{"compound": "zirconium trialuminide", "space_group": "I4/mmm", "system": "off-center H on the Al site, Al 4d site, D0_23 structure", "method": "RPBE", "remark": "not checked against measurements", "defect formation energy relative to the lowest-energy H site at the Al-rich limit where a native defect becomes spontaneous [eV]": 2.02, "defect formation energy relative to the lowest-energy H site at the Zr-rich limit where a native defect becomes spontaneous [eV]": 1.12, "defect formation energy relative to the lowest-energy H site, with chemical potentials halfway between their extremes [eV]": 1.53}